DFT results

## 3-atom Ti cluster on H-passivated Si(111) with one H per surface Si atom, most stable structure found, including reactions with the surface
rev-vdW-DF2 results
remark: the same calculation in r2SCAN+rVV10 missed its lab check; it reacts with the surface, and a lower structure may well be missing
binding energy per atom against isolated adatoms (positive if bound): 1.10 eV

## Fe_2 adsorbed on TMS-functionalized α-cristobalite SiO2(101) (2.4 O-TMS and 2.4 OH groups per nm²), most stable structure located, not reacted with the substrate
GGA-PBEsol results
remark: the same calculation in r2SCAN+rVV10 missed its lab check; may include a change of the surface itself; an atom lies within the surface; rests on an intact structure that is metastable against reacting with the surface; the flat form isn't level
binding energy per atom against isolated adatoms (positive if bound): 1.32 eV
energy to detach one atom as an isolated adatom: 2.64 eV
energy per atom relative to the bulk metal: 3.68 eV
binding energy per atom against free atoms (positive if bound): 1.98 eV